DFT results

[r²SCAN on HSE06 geometries] low quartz (silica), Liᵢ-Mg_Si associate, charge +1, spin 1, about C2 symmetry, nucleus: Mg with 4 O at 1.87 to 1.96 Å and 1 Li at 2.58 Å, part of the defect, 1.96 Å from the atom with the most spin (remark: the ground state is unsure): ²⁵Mg quadrupolar coupling constant C_Q = 6.36 MHz, Voronoi atomic spin population ρ = -0.007 electrons
[PBEsol on HSE06 geometries] MgO [Fm-3m], Hf on Mg's site, charge 0, spin 1, about C2h symmetry, nucleus: Mg with 6 O at 2.07 to 2.11 Å, 3.05 Å from the atom with the most spin, mean of 2 alike (remark: another electronic state than HSE06's; not a gapped ground state in this method; the sign means little, as η is near 1): ²⁵Mg quadrupolar coupling constant C_Q = -1.90 MHz
[r²SCAN on HSE06 geometries] monoclinic hafnium oxide, Mg_Hf-C_O associate, charge -1, spin 1/2, on the O site with 3 Hf at a mean 2.08 Å, about C1 symmetry, nucleus: Mg with 6 O at 2.10 to 2.30 Å and 1 C at 2.34 Å, part of the defect, 2.34 Å from the atom with the most spin (remark: this charge is never the stable one): ²⁵Mg quadrupolar coupling constant C_Q = 4.08 MHz, Voronoi atomic spin population ρ = 0.010 electrons
[PBEsol on HSE06 geometries] α-alumina, N_O-Mg_Al associate, charge +3, spin 1/2, about C1 symmetry, nucleus: Mg with 5 O at 1.89 to 2.16 Å and 1 N at 2.11 Å, part of the defect, 2.11 Å from the atom with the most spin: ²⁵Mg quadrupolar coupling constant C_Q = -13.8 MHz, Voronoi atomic spin population ρ = 0.007 electrons